Computed values

Co(EtCp)2 adsorbed on Si-terminated CoSi2(111) precovered with 2.7 N(CH3)2 per nm² (A = 1.49 nm²) was studied in RPBE//rev-vdW-DF2 (remark: the same calculation in rev-vdW-DF2 missed its lab check on clean surfaces; includes a transfer of charge that depends on the cell, and is probably overstated), where its change in adsorbate binding energy from the clean surface (positive = weakened, negative = strengthened) equals 1.15 eV. CH₃CHI on ruthenium(0001) with a chd precoverage of 1.9 per nm² (1.59 nm² cell, chd: 1,3-cyclohexadiene) was studied in optB88-vdW//rev-vdW-DF2 (remark: the same calculation in rev-vdW-DF2 missed its lab check on clean surfaces; an adsorbed state may be short-lived; the clean surface's cell may differ in width), where its change in adsorbate binding energy from the clean surface (positive = weakened, negative = strengthened) equals -0.05 eV. Within r2SCAN+rVV10//rev-vdW-DF2, Co(iPr-dad) adsorbed on Co/Si-terminated CoSi(100) precovered with 15.4 Si per nm² (1.56 nm² cell, iPr-dad: 1,4-diisopropyl-1,4-diazabutadiene) (remark: the same calculation in rev-vdW-DF2 missed its lab check on clean surfaces; the surface itself rearranges; the layer rearranges into a higher form than its reference, and a lower one may exist; the energy of spin polarization is rev-vdW-DF2's; the layer is metastable; the slab's lower magnetic state isn't used) is found to have a change in adsorbate binding energy from the clean surface (positive = weakened, negative = strengthened) of -0.65 eV. Within r2SCAN+rVV10//rev-vdW-DF2, adsorbed CH₂ on Ir(111) with preadsorbed CH₂CHCH₂ at 2.9 per nm² (A = 1.03 nm²) (remark: the same calculation in rev-vdW-DF2 missed its lab check on clean surfaces; an adsorbed state may be short-lived) is found to have a change in adsorbate binding energy from the clean surface (positive = weakened, negative = strengthened) of 0.03 eV. Ti(CH₃)Cl₃ on the Al-terminated (110) surface of Al₃Ti precovered with 17.1 H/nm² (A = 1.4 nm²) was studied in r2SCAN+rVV10//rev-vdW-DF2 (remark: the same calculation in rev-vdW-DF2 missed its lab check on clean surfaces; the search may have missed a lower arrangement of the layer; it binds differently on the clean surface), where its change in adsorbate binding energy from the clean surface (positive = weakened, negative = strengthened) equals 1.25 eV. adsorbed MoOCl₄ on tetragonal MoSi₂(112) (Si termination, 5.6 I/nm² preadsorbed) (A = 1.24 nm²) was studied in RPBE//rev-vdW-DF2 (remark: the same calculation in rev-vdW-DF2 missed its lab check on clean surfaces; the surface itself rearranges; the layer rearranges into a higher form than its reference, and a lower one may exist; it may split as it lands; the search may have missed a lower arrangement of the layer; it binds differently on the clean surface), where its change in adsorbate binding energy from the clean surface (positive = weakened, negative = strengthened) equals 2.30 eV. HCOO adsorbed on (211)-oriented rhodium after prior adsorption of 1.7 C₅H₅ groups per nm² (A = 1.78 nm²) was studied in r2SCAN+rVV10//rev-vdW-DF2 (remark: the same calculation in rev-vdW-DF2 missed its lab check on clean surfaces; the search may have missed a lower arrangement of the layer; the slab's lower magnetic state isn't used; the clean surface's cell may differ in width), where its change in adsorbate binding energy from the clean surface (positive = weakened, negative = strengthened) equals -0.06 eV. Cu(P(CH3)3) adsorbed on Al-terminated θ-CuAl2(001) precovered with 10.9 Al per nm² (1.83 nm² cell) was studied in RPBE//rev-vdW-DF2 (remark: the same calculation in rev-vdW-DF2 missed its lab check on clean surfaces; the clean surface's cell may differ in width), where its change in adsorbate binding energy from the clean surface (positive = weakened, negative = strengthened) equals -0.33 eV. Within rev-vdW-DF2, MoI₄ on the Si-terminated (110) surface of Mo₃Si precovered with 7.4 Cl/nm² (A = 1.35 nm²) (remark: this method missed its lab check on clean surfaces; the layer rearranges into a higher form than its reference, and a lower one may exist; it may split as it lands; it binds differently on the clean surface) is found to have a change in adsorbate binding energy from the clean surface (positive = weakened, negative = strengthened) of 2.94 eV. SiHCl₃ on the Si-terminated (101̄2) surface of NbSi₂ precovered with 6.5 Br/nm² (A = 1.53 nm²) was studied in r2SCAN+rVV10//rev-vdW-DF2 (remark: the same calculation in rev-vdW-DF2 missed its lab check on clean surfaces; the surface itself rearranges; an adsorbed state may be short-lived), where its change in adsorbate binding energy from the clean surface (positive = weakened, negative = strengthened) equals 0.03 eV. Within rev-vdW-DF2, H₂ coadsorbed with EtCp on Mo(110) (EtCp preadsorbed at 2.3 nm⁻²) (A = 1.75 nm²) (remark: this method missed its lab check on clean surfaces; an adsorbed state may be short-lived; it may split as it lands; the clean surface's cell may differ in width) is found to have a change in adsorbate binding energy from the clean surface (positive = weakened, negative = strengthened) of 0.24 eV. Within rev-vdW-DF2, WOF₄ on Si-terminated tetragonal WSi₂(112) with 4.8 CH₃ nm⁻² preadsorbed (A = 1.24 nm²) (remark: this method missed its lab check on clean surfaces; it binds differently on the clean surface) is found to have a change in adsorbate binding energy from the clean surface (positive = weakened, negative = strengthened) of 0.20 eV.